HSE run on trigonal strontium aluminum tin hydride SrAlSnH in P3m1 finished: computed band gap = 1.03 eV
GW (G0W0@r2SCAN) run on orthorhombic KNO2 in Imm2 finished: computed band gap = 7.41 eV